DFT results

DFT-r2SCAN gives rhombohedral Ba10Ag4Au in R-3m, rhombohedral a shortest Ba–Au bond length of 3.37 angstrom and a shortest Ba–Ag bond length of 3.50 angstrom.
DFT-r2SCAN predicts that rhombohedral La2Am in R-3m, rhombohedral has an Am 5f PDOS per atom integrated over occupied states of 6.7 and an occupied Am 5f band center relative to the Fermi level of -0.96 eV.
DFT-r2SCAN predicts that orthorhombic Tb6Co2Ga in Immm, orthorhombic has a Ga 4p PDOS per atom integrated over occupied states of 2.5 and an occupied Ga 4p band center relative to the Fermi level of -1.65 eV.
r2SCAN shifted to the HSE06 gap predicts that rhombohedral RbLi6SbO6 in R-3m, rhombohedral has a direct-transition absorption onset at α = 1 × 10⁴ cm⁻¹ of 5.70 eV, a calculated optical absorption onset relative to Eg of 0.49 eV, a direct-transition absorption onset at α = 10 × 10⁴ cm⁻¹ of 6.33 eV, an optical absorption coefficient for vertical transitions at a wavelength of 589 nm of 0.00 per μm and a theoretical maximum power conversion efficiency of a 0.5 μm thick solar cell from direct absorption of 0.0 %.
DFT-r2SCAN predicts that orthorhombic BaRh2Sn in Pmmn, orthorhombic has a D(EF) with spin-orbit interaction of 0.64 per eV per atom.
DFT-r2SCAN predicts that La5Cu4GaAl15 in I4mm has an average La Bader charge of 1.36 e, an average Cu Bader charge of -2.19 e, an average Ga Bader charge of -2.08 e and an average Al Bader charge of 0.27 e.
DFT-HSE06 gives tetragonal Rb2GeBr5Cl in I4mm, tetragonal a calculated direct band gap of 1.73 eV and a calculated band gap including spin-orbit coupling of 1.67 eV.
DFT-r2SCAN gives tetragonal LaCoPN in P4/nmm, tetragonal a La 5d PDOS per atom integrated over occupied states of 1.7, an occupied La 5d band center relative to the Fermi level of -3.50 eV, a La 4f PDOS per atom integrated over occupied states of 0.2, an occupied La 4f band center relative to the Fermi level of -2.59 eV, a Co 3d PDOS per atom integrated over occupied states of 8.0 and an occupied Co 3d band center relative to the Fermi level of -2.19 eV.